Formula	Space group	System	Functional	Remark	Result
BeHgS$_{4}$Zn$_{2}$	R3m, #160	(11$\bar{2}$0) surface plane, 7.5 Å film	vdW-DF2	doubtful: it includes the strain energy of another functional's geometry	surface energy 0.24 J/m2
Co$_{4}$Ni$_{3}$Ru	Pmm2, #25	(1 1 0) surface plane, 8.1 Å film	HSE06	-	density of states within about 0.2 eV of the Fermi level 0.242 states/eV per atom; spin polarisation near the Fermi level -2.46 %; largest spin moment on one atom 2.205 μB
Mg6STe4Se	C2	-	r²SCAN	-	formation energy -1.13 eV/atom
GaMo$_{6}$Si	Pm$\bar{3}$, #200	$\mathrm{As_{Si}}$, 1 in 4	PBEsol	-	density of states within about 0.4 eV of the Fermi level 0.474 states/eV per atom
tetragonal CuO$_{2}$Sr	-	$\mathrm{Ag_{Cu}}$, 1 in 8	r²SCAN	-	density of states within about 0.4 eV of the Fermi level 0.176 states/eV per atom
B$_{2}$Li$_{2}$S$_{5}$	Cmcm, #63	$\mathrm{C_{B}}$, 1 in 8	PBEsol	-	substitution energy 3.15 eV
CoPt3	Pmmm	(110) surface, 6.6 Å film	PBEsol	-	work function 5.62 eV
Al$_{2}$As$_{4}$Ba$_{2}$Sr	C2/m, #12	(0 1 0) surface plane, 8.3 Å film	PET-OMat-S (machine-learned potential)	-	surface energy 0.67 J/m2
CoFe$_{3}$Ni$_{2}$Ru	Amm2, #38	-	r²SCAN	doubtful: the cell and its end members may not have kept one structure	energy of mixing from Fe4CoNi2 and Ru4CoNi2 in the Fmm2 structure 2.484 meV/atom
Mg2Si	Pnma	Cu substituting for Mg (12-fold site), 1 in 16	r²SCAN+SOC	doubtful: it includes the strain energy of another functional's geometry	substitution energy 0.33 eV
HfSi$_{2}$TaW$_{2}$	Fmm2, #42	(1 1 0) surface plane, 6.5 Å film	r²SCAN	-	mean distance to the nearest neighbour 2.577 Å; distance between the film's outermost nuclei 4.769 Å; shortest distance between two atoms 2.508 Å
Au4Ag4Sn	I4/mmm	neutral Ag vacancy, 27-atom cell	PBEsol	-	density of states within about 0.4 eV of the Fermi level 0.290 states/eV per atom
AgTi$_{2}$Zr$_{3}$	P4/mmm, #123	(1 1 0) surface plane, 8.7 Å film	WC	-	work function 3.31 eV
PdTaF6	-	Cl substituting for F (site 1 of 2) in a sheet, 1 in 24	r²SCAN+rVV10	-	substitution energy 1.86 eV
Al$_{2}$As$_{5}$In$_{4}$P	P1, #1	-	HSE06	-	density 4.908 g/cm³; mean distance to the nearest neighbour 2.485 Å; lattice constant a 7.223 Å; lattice constant b 7.234 Å; lattice constant c 8.029 Å; mean distance from In to its 4 nearest neighbours 2.618 Å
PtSiZr	P6$_{3}$mc, #186	-	HISS	-	density of states within about 0.4 eV of the Fermi level 0.185 states/eV per atom
Cu$_{4}$In$_{2}$MgTi	P4/mmm, #123	$\mathrm{Pt_{Cu}}$, 1 in 16	r²SCAN	-	substitution energy -1.40 eV
CuO$_{4}$Ra$_{2}$Sc	P4/mmm, #123	$\mathrm{Sn_{Sc}}$, 1 in 4	PBEsol	doubtful: the moment doesn't fit the electron count, so bands are partly filled on this k-mesh	net spin moment of the cell 0.778 μB; largest spin moment on one atom 0.017 μB
Cd$_{6}$HgMgS$_{4}$Se$_{4}$	Pm, #6	-	HSE06	-	mean distance from Hg to its 4 nearest neighbours 2.634 Å; mean distance from Mg to its 4 nearest neighbours 2.537 Å
CHf$_{2}$N$_{2}$Nb$_{2}$	Imm2, #44	neutral $\mathrm{V_{Nb}}$ (5-fold site), 35-atom cell, from the pure elements	r²SCAN	-	formation energy 3.67 eV
Pt$_{9}$SnZr$_{2}$	P4/mmm, #123	neutral $\mathrm{Sn_{Pt}}$ (site 2 of 4), 24-atom cell	r²SCAN	-	mean outward shift of the defect site's first shell of neighbours 0.044 Å; largest shift of a host atom 0.123 Å
Mn2CuAs2O8	P-1	(001) surface, 12.3 Å film	r²SCAN+rVV10	-	electron affinity 5.70 eV
HfO$_{4}$Sn	I4$_{1}$/amd, #141	-	HSE06	-	density 7.787 g/cm³; mean distance to the nearest neighbour 1.954 Å; lattice constant a 6.733 Å; lattice constant c 6.795 Å; mean distance from Sn to its 4 nearest neighbours 1.926 Å
AuBa$_{6}$PdPt$_{2}$	R3, #146	neutral $\mathrm{V_{Ba}}$ (site 2 of 2), 30-atom cell, from the pure elements	MACE-MPA-0 (machine-learned potential)	-	formation energy 2.27 eV
CGeSi$_{3}$	R$\bar{3}$m, #166	(11$\bar{2}$0) surface plane, 3.6 Å film	PBEsol	-	calculated band gap 0.00 eV
Ca3Al3Si2NbO14	P321	-	optB88-vdW	-	calculated widest gap near the Fermi level 3.989 eV; calculated gap between filled and empty levels 3.989 eV
LaY2In	I-4m2	(100) surface, 7.1 Å film	r²SCAN	-	mean distance to the nearest neighbour 3.259 Å; distance between the film's outermost nuclei 5.389 Å; shortest distance between two atoms 3.197 Å
Mn2Fe3Co2	-	(110) film, about 11 Å thick (on the ordered crystal's own axes), with Ni for the outermost Co	HSE06	doubtful	work function 4.23 eV
CoRh$_{2}$	P$\bar{3}$m1, #164	-	r²SCAN+rVV10	-	net magnetic moment 0.76 μB/atom
Au$_{5}$Cu	Cmmm, #65	(1 0 0) surface plane, 9.8 Å film	HSE06	-	work function 4.83 eV
LiCaSb	Pnma	(001) surface, 4.1 Å film	HSE12	-	share of 589 nm light that the free film absorbs 0.562 %; share of 193 nm light that the free film absorbs 8.186 %
BiTaO$_{4}$ (bismuth orthotantalate)	P$\bar{1}$, #2	$\mathrm{Ga_{Bi}}$ (site 1 of 2), 1 in 4	HSE06	-	lattice constant a 5.536 Å; lattice constant b 7.733 Å; lattice constant c 7.672 Å; mean distance from the doped site to its 7 nearest neighbours 2.374 Å; change in volume per atom -2.504 %